Computed values

formula; method; remark; result
the reaction CNC(CH3)NC* → CNC(CH2)NC* + H* on Co/Si-terminated CoSi(100); harmonic transition-state theory on r²SCAN+rVV10//rev-vdW-DF2; "the same calculation in rev-vdW-DF2 missed its lab check on barriers; the slab's lower magnetic state isn't used"; "decadic logarithm of the forward rate coefficient in s⁻¹ at 200 °C 2.3; decadic logarithm of the forward rate coefficient in s⁻¹ at 300 °C 4.0; decadic logarithm of the forward rate coefficient in s⁻¹ at 400 °C 5.2; log10 of the backward rate constant in site⁻¹ s⁻¹ at 300 °C and unit coverages 5.8"
the reaction CH3NC(CH3)NCH2* → CH3NC(CH3)NCH* + H* on Ru/Si-terminated CsCl-type RuSi(110); harmonic transition-state theory on RPBE//rev-vdW-DF2; -; "decadic logarithm of the forward rate coefficient in s⁻¹ at 200 °C 3.6; decadic logarithm of the forward rate coefficient in s⁻¹ at 300 °C 5.3; decadic logarithm of the forward rate coefficient in s⁻¹ at 400 °C 6.5; log10 of the backward rate constant in site⁻¹ s⁻¹ at 300 °C and unit coverages 9.7; log10 of the probability of reaction per surface impingement from the gas at 300 °C -6.1"